Simulation summary

(100)-oriented CsNaSb surface (#139), 10.9 Å thick layer
functional: GGA-PBEsol
specific surface energy: 0.3 J m-2